DFT results

When a surface O atom (bonded to 2 Hf, and to B of the adsorbate; 0.3 Å below the adsorbate-free surface's top heavy atom) beside intact adsorbed BF3 on aminated m-HfO$_{2}$(001) with 3.8 bridging NH$_{2}$/nm² and 3.8 bridging OH/nm² (coverage 0.95 per nm²) is calculated with PBEsol ΔSCF on r2SCAN+rVV10 geometries (remark: its lab check passed, but had no case like this; the surface is metastable, as it has a lower form), the core-level O 1s binding energy (from the vacuum level of the adsorbate-free surface, calibrated to one measured line) is 535.78 eV and the core-level O 1s binding-energy shift (relative to the substrate's own line) is 0.96 eV.